1. Na3Li3CdBr8 [C2/m], +1.5% biaxial strain in the (100) plane: DFT (PBEsol) (remark: doubtful) hole mass (harmonic mean over directions) 1.419 m_e